{"formula": "ZrSnS2Se2", "sg": "Cm", "xc": "rev-vdW-DF2", "mean density of states in a window of roughly ±0.2 eV centred on EF [states/eV per atom]": 0.196}
{"formula": "InAuNiSn", "sg": "P3m1", "case": "(11-20) surface, 8.3 Å thick", "xc": "r2SCAN meta-GGA", "mean density of states in a window of roughly ±0.2 eV centred on EF [states/eV per atom]": 0.538}
{"formula": "NbW2Si6", "sg": "C2/m", "xc": "optB88-vdW", "mean density of states in a window of roughly ±0.2 eV centred on EF [states/eV per atom]": 0.254}
{"formula": "GaAlSb2", "sg": "Cm", "xc": "r2SCAN meta-GGA", "mean density of states in a window of roughly ±0.2 eV centred on EF [states/eV per atom]": 0.361}
{"formula": "Pd3Fe", "sg": "Pmmn", "case": "(100) surface, 6.7 Å thick", "xc": "DFT (PBE)", "mean density of states in a window of roughly ±0.2 eV centred on EF [states/eV per atom]": 0.975, "degree of spin polarisation around EF [%]": -46.64, "largest single-site spin moment (m_max) [μ_B]": 3.370}
{"formula": "CoFe", "sg": "R-3m", "xc": "r2SCAN meta-GGA", "mean density of states in a window of roughly ±0.2 eV centred on EF [states/eV per atom]": 0.782, "average vF [10⁵ m/s]": 3.526, "degree of spin polarisation around EF [%]": -66.63, "largest single-site spin moment (m_max) [μ_B]": 2.910, "experimental value": "CoFe (Pm-3m): ordered moment 2.9 μB (for Fe)"}
{"formula": "LiIn", "sg": "Pm-3m", "xc": "DFT-LDA", "mean density of states in a window of roughly ±0.2 eV centred on EF [states/eV per atom]": 0.304, "average vF [10⁵ m/s]": 12.19}
{"formula": "Ti4CN3", "sg": "R-3m", "case": "(11-20) surface, 4.5 Å thick", "xc": "r2SCAN meta-GGA", "mean density of states in a window of roughly ±0.2 eV centred on EF [states/eV per atom]": 0.396}
{"formula": "TaNi2", "sg": "I4/mmm", "xc": "WC", "mean density of states in a window of roughly ±0.2 eV centred on EF [states/eV per atom]": 0.453, "average vF [10⁵ m/s]": 4.075}
{"formula": "TaW3Ag", "sg": "Cm", "case": "(010) surface, 6.8 Å film", "xc": "DFT (PBE)", "mean density of states in a window of roughly ±0.2 eV centred on EF [states/eV per atom]": 0.857}
{"formula": "Ti2AgCu", "sg": "P4mm", "case": "(110) surface, 8.9 Å film", "xc": "DFT (PBE)", "mean density of states in a window of roughly ±0.2 eV centred on EF [states/eV per atom]": 0.867}
{"formula": "BeSiCTe", "sg": "R3m", "xc": "PBE+D3(BJ)", "mean density of states in a window of roughly ±0.2 eV centred on EF [states/eV per atom]": 0.194, "average vF [10⁵ m/s]": 6.029}
{"formula": "Mo3Ag2", "sg": "C2/m", "xc": "rev-vdW-DF2", "mean density of states in a window of roughly ±0.2 eV centred on EF [states/eV per atom]": 0.622}
{"formula": "ScAg2", "case": "film, in (001) orientation,, ≈14-Å-thick layer", "xc": "DFT (PBE)", "mean density of states in a window of roughly ±0.2 eV centred on EF [states/eV per atom]": 0.721}
{"formula": "NbSTe", "sg": "R3m", "case": "two-dimensional crystal, 1-layer slab", "xc": "DFT (PBE)", "mean density of states in a window of roughly ±0.2 eV centred on EF [states/eV per atom]": 1.109}
{"formula": "NaBi", "case": "(110) film, about 14 Å thick ({100} on the underlying cubic axes), with Li for the outermost Na", "xc": "WC", "remark": "doubtful", "mean density of states in a window of roughly ±0.2 eV centred on EF [states/eV per atom]": 0.442}
{"formula": "Ag2Cd", "sg": "Immm", "case": "(001) surface, 9.0 Å thick", "xc": "DFT (PBEsol)", "mean density of states in a window of roughly ±0.2 eV centred on EF [states/eV per atom]": 0.282}
{"formula": "ruthenium metal (Ru)", "case": "film, in (0001) orientation,, ≈13-Å-thick layer", "xc": "DFT (PBEsol)", "mean density of states in a window of roughly ±0.2 eV centred on EF [states/eV per atom]": 0.974}
{"formula": "Hf2NbN3", "sg": "Immm", "case": "(001) surface, 14.2 Å thick", "xc": "DFT (PBEsol)", "mean density of states in a window of roughly ±0.2 eV centred on EF [states/eV per atom]": 0.439}
{"formula": "NbWO4", "sg": "P-421m", "case": "(100) surface, 7.4 Å thick", "xc": "DFT (PBEsol)", "mean density of states in a window of roughly ±0.2 eV centred on EF [states/eV per atom]": 0.157}
{"formula": "LiPdGa2", "sg": "Fm-3m", "case": "(110) surface, 8.8 Å thick", "xc": "optB88-vdW", "mean density of states in a window of roughly ±0.2 eV centred on EF [states/eV per atom]": 0.353}
{"formula": "Hf4ZrN5", "sg": "Immm", "xc": "r2SCAN meta-GGA", "mean density of states in a window of roughly ±0.2 eV centred on EF [states/eV per atom]": 0.288}
{"formula": "HfTi3", "sg": "P4/mmm", "case": "(110) surface, 10.6 Å thick", "xc": "DFT (PBE)", "mean density of states in a window of roughly ±0.2 eV centred on EF [states/eV per atom]": 1.942}
{"formula": "TaWO4", "sg": "Cmmm", "case": "(100) surface, 14.0 Å film", "xc": "DFT (PBEsol)", "mean density of states in a window of roughly ±0.2 eV centred on EF [states/eV per atom]": 0.461}
{"formula": "SrAg2", "sg": "Imma", "case": "(110) surface, 6.0 Å thick", "xc": "r2SCAN meta-GGA", "mean density of states in a window of roughly ±0.2 eV centred on EF [states/eV per atom]": 0.366}
{"formula": "AlCu", "case": "film, in (11-20) orientation,, slab thickness ca. 8 Å, Miller indices {110} referred to the underlying cubic lattice", "xc": "DFT (PBEsol)", "remark": "doubtful", "mean density of states in a window of roughly ±0.2 eV centred on EF [states/eV per atom]": 0.486}
{"formula": "lanthanum aluminum germanide (LaAlGe)", "sg": "I41md", "case": "(110) surface, 6.2 Å thick", "xc": "DFT (PBE)", "mean density of states in a window of roughly ±0.2 eV centred on EF [states/eV per atom]": 0.430}
{"formula": "VMo3", "sg": "Cmmm", "case": "(010) surface, 6.6 Å thick", "xc": "DFT (PBEsol)", "mean density of states in a window of roughly ±0.2 eV centred on EF [states/eV per atom]": 1.106}
{"formula": "ScGa", "sg": "Pm-3m", "case": "(110) surface, 14.2 Å thick", "xc": "DFT-LDA", "mean density of states in a window of roughly ±0.2 eV centred on EF [states/eV per atom]": 0.704}
{"formula": "PdNiSi2", "sg": "Pmn21", "case": "(100) surface, 8.5 Å thick", "xc": "DFT (PBE)", "mean density of states in a window of roughly ±0.2 eV centred on EF [states/eV per atom]": 0.430}
{"formula": "Ni3Fe", "sg": "Pmmn", "case": "(100) surface, 4.0 Å film", "xc": "PW91", "mean density of states in a window of roughly ±0.2 eV centred on EF [states/eV per atom]": 1.223, "degree of spin polarisation around EF [%]": -70.48, "largest single-site spin moment (m_max) [μ_B]": 2.915}
{"formula": "Ti3Sn", "sg": "Cmcm", "xc": "DFT (PBE)", "mean density of states in a window of roughly ±0.2 eV centred on EF [states/eV per atom]": 0.993}